Crystal, System, Method, Remark, Highest filled level relative to the vacuum (on the atom's side) [eV], Lowest empty level relative to the vacuum (on the atom's side) [eV]
"single Ca atom on defective monolayer h-BN (divacancy, free-standing)", "as adsorbed, periodic sheet model with 70 atoms", HSE06+rVV10 on r2SCAN+rVV10 geometries, -, -5.09, -1.74
"one Cu atom on free-standing pristine monolayer 1H-MoS2, at 2% biaxial tension", "as adsorbed, periodic sheet model with 81 atoms", HSE06+rVV10 on r2SCAN+rVV10 geometries, the spin state depends on the k-mesh, -4.71, -4.39
"isolated Ru adatom on free-standing 1H-phase monolayer MoS2 with one S vacancy in the top surface, strained biaxially by +6% (tensile)", "adsorbed state reached from the upper face, periodic substrate layer of 80 atoms", r2SCAN+rVV10, -, -5.65, -5.25
single sodium adatom on suspended monolayer ZrS2 (1T polytype) without defects, "as adsorbed, periodic sheet model with 48 atoms", r2SCAN+rVV10, the spin state depends on the k-mesh, -4.52, -4.45
Sn single atom + 21.8° 5/7 tilt GB (N-N bonds) in free-standing h-BN monolayer, "adsorbed state reached from the upper face, periodic substrate layer of 96 atoms", HSE06+rVV10 on r2SCAN+rVV10 geometries, "the cell has a second, opposite boundary", -5.83, -2.82
one Sb atom on unsupported monolayer h-BN with a four-atom pore (one B and its three neighbours missing), "as adsorbed, periodic sheet model with 68 atoms", r2SCAN+rVV10, -, -4.92, -3.49
"isolated Al atom on suspended defect-free single-layer h-BN, strained 4% biaxially in tension", "as adsorbed, periodic sheet model with 72 atoms", HSE06+rVV10 on r2SCAN+rVV10 geometries, -, -3.61, -2.30
one Li atom on free-standing pristine monolayer 1T-PtSe2, "where it lands, in a periodic sheet of 48 atoms", HSE06+rVV10 on r2SCAN+rVV10 geometries, the spin state depends on the k-mesh, -4.19, -3.88
single Ni atom on unsupported monolayer hexagonal BN with one B vacancy at 4% equibiaxial tensile strain, "as adsorbed, periodic sheet model with 71 atoms", r2SCAN+rVV10, -, -5.70, -5.01
"one Au atom on free-standing monolayer h-BN with a single B vacancy, at 6% biaxial tension", "where it lands, in a periodic sheet of 71 atoms", r2SCAN+rVV10, -, -5.72, -4.31
Ni adatom on a free-standing 1H-WSe2 monolayer with a nearest-neighbour Se divacancy in the top layer, "adsorbed state reached from the upper face, periodic substrate layer of 79 atoms", r2SCAN+rVV10, -, -5.22, -4.11
Y single atom + V_S(top) in free-standing 1H-WS2 monolayer, "adsorbed state reached from the upper face, periodic substrate layer of 80 atoms", r2SCAN+rVV10, -, -4.73, -4.18